Cd6Te5S (space group Cm), (101) surface | r²SCAN+rVV10 | E_surf: 0.39 J m⁻²
(01-12)-oriented lead metaniobate surface (space group R3m) | PBEsol | E_surf: 0.68 J m⁻²
NbTcOsAl (space group F-43m), (311) surface | r2SCAN | E_surf: 2.97 J m⁻²
(11-22)-oriented MgPt2Si surface (space group P6_3/mmc) | r2SCAN | E_surf: 1.50 J m⁻²
LiBaAgSnS4 (space group I-4), (101) surface | r²SCAN+rVV10 | E_surf: 0.64 J m⁻²
(130)-oriented NaGdPd14S16 surface (space group C2) | r2SCAN | E_surf: 0.91 J m⁻²
(111)-oriented K2As3 surface (space group Fddd) | r2SCAN | E_surf: 0.23 J m⁻²
(320)-oriented ZnBeSe2 surface (space group Pna2_1) | r2SCAN | E_surf: 0.42 J m⁻²